Calculated properties

Calculations on I41/amd Sn(100) on Fd-3m ZnAl2O4(111) with r2SCAN+rVV10 (remark: this method failed a lab check: work of separation) yield a work of interfacial separation of 1.40 J/m2. With r2SCAN+SOC, we obtain for C12H12Br6N6Re (P-1) an orbital contribution to the Re magnetic moment with spins oriented along [1 −0.41 −0.11] of -0.054 μ_B and an orbital contribution to the Re magnetic moment with spins oriented along [0.48 1 −0.86] of -0.064 μ_B. With r2SCAN+SOC, we obtain for Hf1 Te4 V1 (P2/m) an orbital contribution to the Hf magnetic moment with spins oriented along [1 0 0.35] of -0.005 μ_B, an orbital contribution to the V magnetic moment with spins oriented along [1 0 0.35] of -0.010 μ_B, a Hf orbital moment for magnetization along the b axis of 0.009 μ_B and a V orbital moment for magnetization along the b axis of 0.006 μ_B. With r2SCAN with HSE06 band edges, we obtain for a missing Sr atom in O2 S1 Se1 Sr2 Zn2 (P3m1) (site 1b at 1/3 2/3 0.49, in the growth that favours it most) a defect formation energy of the +2 charge state for EF at the valence band edge of 2.75 eV.